As measured, In2Se3 (α1, hexagonal) has a thermal conductivity of 1.05 W/(m K) (300 K, lattice part).
Q: What does r²SCAN+rVV10 give for In2Se3 [R3m] (temperature: 300)?
A: The lattice thermal conductivity along c at 300 K by the Boltzmann equation in r2SCAN is 0.95 W/(m K).

Task: estimate the r²SCAN result for BC2P [I-42d] (temperature: 300, grain: 20).
Answer: lattice thermal conductivity along c at 300 K by the Boltzmann equation in r2SCAN 408.42 W/(m K)